{"formula": "EuRu2P2", "sg": "I4/mmm", "xc": "DFT (PBE)", "compression modulus [GPa]": 77}
{"formula": "La2ScAlO6", "sg": "R-3", "xc": "r2SCAN, harmonic", "min. optical phonon freq. at Γ (DFT-r2SCAN, neg. if imag.) [cm-1]": 33, "largest vibrational wavenumber at the Brillouin-zone centre (r2SCAN, LO shift omitted) [cm-1]": 731, "lowest r2SCAN vibrational frequency among modes that double the unit cell (negative for an imaginary mode) [cm-1]": 63, "largest imaginary phonon frequency (r2SCAN, given as negative, 0 if none) [cm-1]": 0, "highest phonon frequency calculated with r2SCAN [cm-1]": 731, "first moment of the normalized r2SCAN phonon density of states [cm-1]": 342}
{"formula": "Tl3BaCl5", "sg": "P4/nmm", "xc": "an optimally tuned hybrid (PBE-based, with a spin-orbit correction)", "computed difference between the minimum direct gap and the fundamental gap with the optimally tuned hybrid functional [eV]": 0.03}
{"formula": "Er3O4I", "sg": "Cmcm", "xc": "DFT (PBE)", "volumetric mass density [g cm⁻³]": 8.20, "energy above the convex hull of competing phases [meV/atom]": 26}
{"formula": "Ba2HfZrO6", "sg": "Fm-3m", "xc": "HSE06 hybrid DFT", "computed min. direct gap [eV]": 4.93, "volumetric mass density [g cm⁻³]": 7.26, "energy above the convex hull of competing phases [meV/atom]": 0}
{"formula": "NaReN2", "sg": "P-6m2", "xc": "r2SCAN meta-GGA", "volumetric mass density [g cm⁻³]": 9.39, "E_coh [eV atom⁻¹]": 5.03}
{"formula": "Li3CaVN3", "sg": "C2/m", "xc": "HSE06 hybrid DFT", "computed min. direct gap [eV]": 1.38}
{"formula": "P4S5I2", "sg": "P1", "xc": "r2SCAN meta-GGA", "formation energy per atom [eV atom⁻¹]": -0.11}
{"formula": "La5Bi3Br", "sg": "P63/mcm", "xc": "DFT (PBE)", "computed energy band gap [eV]": 0.00}
{"formula": "Li2CaBeF6", "sg": "F222", "xc": "r2SCAN0", "computed min. direct gap [eV]": 11.00, "volumetric mass density [g cm⁻³]": 2.63}
{"formula": "CsAgRe2O8", "sg": "P-3m1", "xc": "HSE06 hybrid DFT", "mean atomic volume [A^3/atom]": 22.7}
{"formula": "Ca2FeH6", "sg": "Fm-3m", "case": "start: r²SCAN", "xc": "GW (G0W0 from r2SCAN)", "computed energy band gap [eV]": 3.04}
{"formula": "ZrF3", "sg": "P63/mcm", "xc": "r2SCAN+rVV10", "net spin moment [Bohr magnetons per atom]": 0.00}
{"formula": "Ba2Nb5O9", "sg": "P4/mmm", "xc": "r2SCAN meta-GGA", "volumetric mass density [g cm⁻³]": 6.86, "energy above the convex hull of competing phases [meV/atom]": -11, "E_coh [eV atom⁻¹]": 6.68, "electronic density of states at the Fermi level N(E_F) [per eV per atom]": 0.14}
{"formula": "TlSiTe2", "sg": "Pbam", "xc": "r2SCAN meta-GGA", "formation energy per atom [eV atom⁻¹]": -0.21}
{"formula": "KC8Br", "sg": "P21/m", "xc": "r2SCAN+rVV10", "volumetric mass density [g cm⁻³]": 2.54, "energy above the convex hull of competing phases [meV/atom]": 24, "E_coh [eV atom⁻¹]": 6.78, "electronic density of states at the Fermi level N(E_F) [per eV per atom]": 0.00}